Calculated properties

## NaO in Cmce, #64, (1 1 0) facet, 10.7 Å film
N12-SX results
computed lowest direct bandgap: 3.107 eV

## BeS<sub>2</sub>Zn in Pna2<sub>1</sub>, #33, neutral Cu interstitial (Cu<sub>i</sub>), 32-atom cell, from the pure elements
WC results
remark: doubtful: it includes the strain energy of another functional's geometry
ΔE<sub>f</sub>: 3.3 eV